Calculated properties

According to DFT (PBEsol), CuAu-ordered Ga2PAs (-1% biaxial strain in the (001) plane) has a relative change in the (001) interplanar spacing of 0.888 %.
At the r2SCAN+D3(BJ) level, Al5P2As3 (Imm2) (remark: doubtful: it includes the strain energy of another functional's geometry) shows a formation energy per atom of -0.65 eV/atom.
At the DFT (PBE) level, Co3Cu3Sn2 (Pmm2) (remark: doubtful: it includes the strain energy of another functional's geometry) shows a formation energy per atom of 0.11 eV/atom.
According to DFT (PBEsol), Al3P2As (P3m1) (-2.4% biaxial strain in the (0001) plane, other dimensions held) has a softest optical mode frequency at q = 0 (negative if unstable) of 69.19 cm^-1 and an orientationally averaged electronic relative permittivity εr,∞ of 8.623.